Simulation summary

Ca2SnSiO4I2 [P-1]
functional: DFT (r2SCAN)
shear modulus μ: 13 GPa
elastic modulus (E): 34 GPa

Rh4AgP12 [Im-3]
functional: r²SCAN+rVV10
formation energy: -0.55 eV/atom

Zn10Ni3O16 [Pmn2_1]
functional: r²SCAN+U
decomposition energy ΔE_d (compound minus competing phases): 93 meV per atom

Ba4In8Ge15 [R3], temperature: 300
functional: r²SCAN+rVV10
r2SCAN BTE lattice thermal conductivity along c at 300 K: 0.38 W/mK

TiNb2Cu [R-3m]
functional: DFT (r2SCAN)
remark: the magnetic order is undecided
largest atomic magnetic moment: 0.26 μB
μ_0M: 0.05 T
modulus of the electron spin polarization P(E_F): 17 %
energy of the lowest non-ferromagnetic order relative to the ferromagnetic state: 0.0 meV per magnetic atom

Ca3CdO4 [I4/mmm]
functional: DFT (r2SCAN)
magnetic moment: 0.00 μB/atom

InGeP [Pmn2_1], (1 0 1) facet
functional: r²SCAN+rVV10
γ_surf: 1.06 J/m2

Mg2NiO3 [P-3m1], temperature: 300
functional: DFT (r2SCAN)
remark: without scattering by spins
max. principal κ_L (300 K, BTE, r2SCAN): 26.21 W/mK
κ_L (avg., isotopically pure, 300 K, r2SCAN-BTE): 25.01 W/mK
κ_ph,a (300 K, r2SCAN BTE): 26.21 W/mK
r2SCAN lattice thermal conductivity κ_L in the b direction at 300 K from the phonon Boltzmann equation: 26.21 W/mK
r2SCAN BTE lattice thermal conductivity along c at 300 K: 17.85 W/mK